Calculated properties

According to harmonic transition-state theory on RPBE//rev-vdW-DF2, the reaction Ru(chd)* → Ru(cyclo[CH2CHCHCHCHCH])* + H* on Ru(10-15) precovered with 13.3 O per nm² (1.35 nm² cell, chd: 1,3-cyclohexadiene) (remark: the layer rearranges into a higher form than its reference, and a lower one may exist; the barrier may be too high, as the path starts above the reactants' lowest state; the search may have missed a lower arrangement of the layer; the barrier may be too low, as DFT didn't follow the whole path) has a log₁₀ of the forward rate constant kf (s⁻¹) at 200 °C of 3.8, a log₁₀ of the forward rate constant kf (s⁻¹) at 300 °C of 5.5, a log₁₀ of the forward rate constant kf (s⁻¹) at 400 °C of 6.6 and a base-10 logarithm of the per-site reverse rate constant in s⁻¹ at 300 °C and unit coverages of 13.1.
At the ωB97X-D3(BJ) level, the reactant complex of the gas-phase abstraction MoH2(EtCp)2 + OH → MoH2(cyclo[C(CH2CH2)CHCHCHCH])(EtCp) + H2O (doublet spin state) shows a C-H bond length (bond that breaks during the reaction) of 1.10 angstrom, a MBO(C–H) for the bond broken during the reaction of 0.97, an oxygen–hydrogen distance for the bond that the reaction forms of 2.76 angstrom and a Mayer bond order of the O–H bond formed in the reaction of 0.00.
According to rev-vdW-DF2 on r²SCAN+rVV10 geometries, one Ar atom in amorphous ZrSiO4 network (at one cell's bottleneck, in a ring of 1 Zr, 6 Si and 7 O atoms, centred 1.68 Å from the nearest atom of the undisturbed glass, closest contact Ar to O 2.60 Å) (remark: not checked against measurements; a learned potential made the glass) has an ETS − E_gas for permeation (TS: highest point of the easiest path through the glass, gas: free-gas reference state) of 2.17 eV and a diffusion barrier (highest point on the lowest-barrier path through the glass, relative to the lowest-energy site) of 2.21 eV.
According to r²SCAN, Re (space group P6_3/mmc, #194) has a bulk DOS at the Fermi level of 0.708 states/(eV atom).
At the GGA-PBEsol level, the close-packed steps (A and B in turn) on the (0001) surface of Co (space group P63/mmc) (unreconstructed, one layer high, from the vicinal (01-14) surface with terraces 4.2 Å wide, with two sorts of step in turn, for the Co atom with 9 neighbours within 2.92 Å) shows an outward relaxation perpendicular to the vicinal surface relative to the bulk-terminated position of -0.04 angstrom, a mean bond-length relaxation (d − d_bulk)/d_bulk of -1.2 %, a centroid of the occupied d-projected DOS with respect to EF of -2.06 eV and a local magnetic moment of 1.70 Bohr magnetons.
At the r²SCAN level, iron at an interstitial site in Ti2AlN (space group P6_3/mmc, #194) shows a Fe site moment, m(Fe) of 2.07 Bohr magnetons, a relaxation volume ΔV_rel of 9.6 Å³, a shortest Fe-Al interatomic distance of 2.20 angstrom and a shortest Fe-Ti interatomic distance of 2.55 angstrom.
According to r²SCAN, layered h-AlN (constrained flat) doped with 2.08 cat.% Hf and with C on 2.08% of the anion sites (stress-free, Al47HfCN47 SQS supercell, one configuration) (remark: not checked against measurements) has an energy difference from the wurtzite phase, E − E_wurtzite of 218.3 meV per formula unit.
At the optB88-vdW on rev-vdW-DF2 geometries level, an ordered monolayer of the amine C12H27N (R-NH2 → RNH2*, R = dodecyl) on bare Ir(111) (3.93 molecules per nm², 1 per cell) (remark: not checked against measurements; noisy by about 0.05 eV) shows a work function of the unfunctionalized surface of 5.76 eV.
According to PBEsol ΔSCF on r²SCAN+rVV10 geometries, a C atom (in C3H7O; bonded to 3 H and C; one of 2 alike) of reacted Ti(OiPr)4 (split into C9H21O3Ti (on Mo and O) and C3H7O (on Mo)) on Mo(110) with half a monolayer of O adsorbed at three-fold hollows in a (2×1) pattern (adsorbed at an areal density of 0.55/nm²) (remark: not checked against measurements; other products may be lower) has a core-level C 1s binding-energy shift (relative to C bonded to 3 H and C in gaseous Ti(OiPr)4, after adding the adsorbate-free surface's work function) of -0.28 eV.
According to LAK on r²SCAN geometries, an O atom (neighbours Ga at 1.82 Å (which has 4 O), Ga at 1.88 Å (4 O), Zn at 1.96 Å (3 O); 2.97 Å from the defect) at an O vacancy (charge 0; the missing O was bonded to 1 In and 2 Zn; nearest metals Zn at 1.8 Å, In at 1.8 Å, Zn at 1.8 Å, In at 3.4 Å and In at 3.4 Å) in amorphous In-Ga-Zn oxide (In:Ga:Zn = 1:3:2) (remark: such values missed their lab check; a learned potential made the glass) has an oxygen-17 quadrupolar coupling C_Q of 5.72 MHz and an EFG tensor asymmetry of 0.35.
According to r²SCAN, ordered Ga-for-W substitution (1 per 16 W sites) in W (space group Im-3m, #229) (neutral W15Ga supercell, space group Pm-3m) (remark: good to about 1 Å³) has a volume difference from the pure host crystal per gallium atom of -1.5 Å³.
According to rev-vdW-DF2, an ordered monolayer of the amine C8H19N (R-NH2 → RNH2*, R = octyl) on clean (001) surface of monoclinic ZrO2 (2.48 molecules/nm², 2 per cell) (remark: this kind of calculation missed its lab check; includes a rearrangement of the surface) has a SAM thickness (uncoated surface's top atom to molecules' top atom, H atoms excluded) of 5.8 angstrom.
At the RPBE on r²SCAN geometries level, W solute in OsAl (space group Pm-3m, #221) (chemical potentials bounded by the elemental phases or spontaneous vacancy formation, competing compounds not considered) (remark: the same calculation in r2SCAN missed its lab check) shows an equilibrium activation energy for diffusion by the Al vacancy mechanism, relative to its most stable site (Os-rich limit) of 7.15 eV and an equilibrium activation energy for diffusion by the Al vacancy mechanism, relative to its most stable site (Al-rich limit) of 7.88 eV.
At the r²SCAN+rVV10 level, an initially bare amorphous Al2O3 slab with 5.4 O/nm² removed and 2 Br added in place of each (1.11 nm² surface cell) (remark: a rebuilt layer, which a real surface needn't reach; from a provisional projection; one patch of a glass that a learned potential made; the slab may be too thin) shows a mean ICOHP in the starting surface of the aluminum–oxygen back bonds that remain intact, surface Al subsequently bonded to 1 added Br of -5.68 eV and a ⟨ICOHP⟩ of intact Al–O backbonds, after modification, surface Al with 1 added Br of -4.76 eV.
At the r²SCAN+rVV10 level, one triplet O2 molecule in amorphous HfO2 network (saddle-point configuration at the limiting constriction of one cell, centered 1.52 Å from the nearest atom of the unperturbed glass matrix, minimum contact distance 2.11 Å (O to O)) (remark: a learned potential made the glass; bonds of the glass change; the search can miss sites where the gas takes an electron or reacts; for the intact gas, which may also react with the glass; the gas only turns or shifts at the saddle; the gas is partly an ion, which semilocal DFT favours; some of the gas's spin passes to the glass; a lower path may be missing) shows an overall charge on the molecule by Bader partitioning of -0.66 e, a fraction of the free-molecule spin retained on the molecule of 0.59, a molecular bond length d of 1.334 angstrom, a largest shift in position of a host atom of 0.91 angstrom and an E_strain (glass) of 3.11 eV.
According to r²SCAN+rVV10 on rescaled rev-vdW-DF2 geometries, N diffusion into the Al-terminated Al3Ti(110) surface (most weakly bound atom of a 5.7 atoms/nm² N adlayer (4 per cell), the rest remaining adsorbed, from its most stable subsurface site within 2.15 Å of the surface to its most stable site at a depth of 2.15–5 Å) (remark: not checked against measurements; a lower route may have been missed) has an overall activation energy (no ZPE) of 1.27 eV.